According to r²SCAN, a (100) slab of Ba2TiSe4 (I4/mmm) (film thickness 9.8 Å) has a surface energy of 0.40 J/m2.

According to r2SCAN+D3(BJ)-ATM, the point defect S_O (site 3 of 4) in Ba2WO5 (Pnma) (1/20 substitution) has a substitution energy of 3.13 eV.